DFT results

Cr-doped layered hexagonal GaN (16.7% of cation sites, layers held flat), cell and ions relaxed to zero stress, single Ga40Cr8N48 SQS cell | r2SCAN+rVV10 | V per cation 21.92 Å³ | unit-cell c/a ratio 1.352 | net cell spin moment with initial moments aligned parallel 24 μ_B